Calculated properties

Formula, Space group, Method, Remark, Intrinsic Seebeck coefficient at 600 K with DOS scattering [μV K⁻¹], Intrinsic Seebeck coefficient at 900 K with DOS scattering [μV K⁻¹]
monoclinic Ge4 S3 Se1, "Pm, #6", r2SCAN + spin-orbit coupling, "The undoped crystal's own electrons and holes change the coefficient by 10 μV/K or more up to 10¹⁹ per cm³ at 900 K, and the second set's often at heavier doping and lower temperature too. Those values hang on the gap, and on giving electrons and holes the same relaxation time. r2SCAN usually makes a gap too narrow. HSE06 gives these bands a gap of 1.05 eV", -368, -290